c-elemental silicon, B at a substitutional site complexed with the Mn interstitial (B_Si–Mn_i), charge 0, spin 2, about Cs symmetry, nucleus: Mn with 1 B at 2.25 Å and 9 Si at 2.41 to 2.81 Å, part of the defect and with the most spin | DD-PBE0 on HSE06 geometries | net unpaired spin inside the atomic Voronoi polyhedron: 3.372 electrons
quartz (silicon(IV) oxide) (P3_221, no. 154), O self-interstitial complexed with an O self-interstitial (O_i–O_i), charge +1, spin 1/2, about C2 symmetry, nucleus: Si with 4 O at 1.59 to 1.64 Å, 2.83 Å from the atom with the most spin, mean of 2 alike | PBEsol on HSE06 geometries | net unpaired spin inside the atomic Voronoi polyhedron: 0.000 electrons
HfO2 (Pca21), vacancy of Hf, charge -3, spin 1/2, about C1 symmetry, nucleus: Hf with 7 O at 2.02 to 2.24 Å, 2.11 Å from the atom with the most spin | r²SCAN on HSE06 geometries (remark: this charge is never the stable one; the electron may be partly the host's own) | net unpaired spin inside the atomic Voronoi polyhedron: -0.011 electrons
4H-carborundum (P6_3mc, no. 186), C self-interstitial complexed with the O interstitial (C_i–O_i), 4H polytype, charge -1, spin 1/2, about Cs symmetry, nucleus: Si with 4 C at 1.82 to 1.93 Å and 1 O at 1.93 Å, 1.82 Å from the atom with the most spin | r²SCAN on HSE06 geometries | net unpaired spin inside the atomic Voronoi polyhedron: 0.021 electrons
diamond-cubic germanium, single vacancy complexed with the O interstitial (V_Ge–O_i), at the measured lattice, charge -1, spin 1/2, about Cs symmetry, nucleus: Ge with 4 Ge at 2.46 to 2.55 Å, 5.55 Å from the atom with the most spin | DD-PBE0 on HSE06 geometries (remark: probably depends on the cell's size; sensitive to the k-mesh) | net unpaired spin inside the atomic Voronoi polyhedron: 0.053 electrons
beta-trisilicon tetranitride (P6_3/m, no. 176), Ta interstitial (Ta_i), charge +2, spin 3/2, about S6 symmetry, nucleus: Si with 4 N at 1.73 to 1.74 Å, 5.76 Å from the atom with the most spin, mean of 6 alike | r²SCAN on HSE06 geometries | net unpaired spin inside the atomic Voronoi polyhedron: 0.001 electrons
A-type lanthanum sesquioxide, H interstitial complexed with an O self-interstitial (H_i–O_i), charge 0, spin 1/2, about Cs symmetry, nucleus: La with 7 O at 2.29 to 2.96 Å and 1 H at 2.81 Å, 4.1 Å from the atom with the most spin | r²SCAN on HSE06 geometries (remark: this charge is never the stable one) | net unpaired spin inside the atomic Voronoi polyhedron: 0.019 electrons